With DFT-PBEsol, we obtain for HfSeSi (P4/nmm) an intrinsic resistivity at 300 K of 18.0 uOhm cm.

Calculations on AsTiZr (I4/mmm) with DFT-r2SCAN yield an intrinsic resistivity at 300 K of 20.2 uOhm cm.

With DFT-PBEsol, we obtain for AgPd (P4/nmm) an intrinsic resistivity at 300 K of 3.9 uOhm cm.

Calculations on In$_{2}$Li (Cmcm) with DFT-PBEsol yield an intrinsic resistivity at 300 K of 29.6 uOhm cm.

Calculations on NbPbSe$_{2}$ (P-6m2) with DFT-r2SCAN yield an intrinsic resistivity at 300 K of 50.2 uOhm cm.

Calculations on Ac$_{3}$Br$_{3}$Ga (Pm-3m) with DFT-r2SCAN yield an intrinsic resistivity at 300 K of 42.6 uOhm cm.

Calculations on Cd$_{4}$Pt (Im-3m) with DFT-r2SCAN yield an intrinsic resistivity at 300 K of 26.4 uOhm cm.

Calculations on L12 Rh$_{3}$Ta with DFT-PBEsol yield an intrinsic resistivity at 300 K of 8.1 uOhm cm.